Computed values

crystal & system & method & remark & net Rh growth per cycle (400 °C) [atoms/nm²] \\
\hline
Rh growth on Rh(111) by thermal ALD with cyclopentadienylrhodium dicarbonyl followed by CH$_{3}$CH$_{2}$I and then H$_{2}$ & doses: 10 Pa for 2 s then 100 Pa for 10 s then 100 Pa for 10 s, with 5 s purges & a mean-field microkinetic model on optB88-vdW//rev-vdW-DF2 (worse than guessing on published processes) & this model missed its lab check; the model has no sink for the precursor's carbon, so any that stays limits growth; self-limited growth & 4.4 \\